Computed values

We ran DFT-PBEsol on Hf2CuGe2PS (P4/nmm) and found that its volume per atom is 15.8 Å3/atom.
We ran DFT-r2SCAN on ordered Sn<sub>0.25</sub>Ge<sub>0.5</sub>Si<sub>0.25</sub> (#122) and found that its density ρ is 4.92 g/cm3, its decomposition energy (negative if stable) is 38 meV atom⁻¹ and its cohesive energy (E<sub>coh</sub>) is 3.87 eV atom⁻¹.
When Cu1 Li15 Nb2 O15 (#12) is calculated with DFT-r2SCAN, the formation energy per atom is -2.12 eV atom⁻¹.
We ran r2SCAN+rVV10 on Ag<sub>i</sub> in Cd14 Te16 Ti1 (#111) and found that its binding energy (BE) of one additional Ag atom is 0.93 eV, its ΔV on adding one Ag atom is -1.1 Å^3 and its M<sub>tot</sub>(host cell + one Ag atom) − M<sub>tot</sub>(host cell) is 1 μB.